Computed values

LaSb2O4Br [P4/mmm] by vdW-DF-cx -> effective mass of electrons 0.23 m0
triclinic AsAuSe<sub>4</sub> [P-1] by r2SCAN+D3(BJ) (remark: doubtful) -> effective mass of electrons 0.56 m0
monoclinic BiInSb<sub>2</sub>Se<sub>6</sub> [Cm] by optB86b-vdW -> effective mass of electrons 0.23 m0
Zn3TaVO8 [Cmc21] by AM05 (remark: doubtful) -> effective mass of electrons 4.23 m0
tetragonal Cs<sub>2</sub>GeTe<sub>4</sub>Zn [I-42m] by r2SCAN+SOC -> effective mass of electrons 0.47 m0
Li3PSe3S [Cm] by r2SCAN (remark: doubtful) -> effective mass of electrons 1.11 m0
tetragonal Pb<sub>2</sub>SeTe<sub>2</sub>Zn [I-4m2] by HSE06 -> effective mass of electrons 0.51 m0
α-potassium hydrogen fluoride by LAK -> effective mass of electrons 0.56 m0
orthorhombic As<sub>2</sub>Mg<sub>3</sub>PRbZn [Pmm2] by PBEsol -> effective mass of electrons 0.22 m0
Pb2Sn2S3Te [Cm] by HISS (remark: doubtful) -> effective mass of electrons 0.22 m0
orthorhombic InLaSe<sub>2</sub> [Pmn2<sub>1</sub>] by r2SCAN -> effective mass of electrons 2.24 m0
tetragonal AlKSe<sub>2</sub> [I-42d] by LDA -> effective mass of electrons 0.24 m0